Simulation summary

| Crystal | Symmetry | System | Functional | Magnetic moment [μB per atom] |
|---|---|---|---|---|
| trigonal PbMn2F6 (lead manganese fluoride) | P-31m | in the PbCo2F6 lattice | MS-PBEl | 1.1 |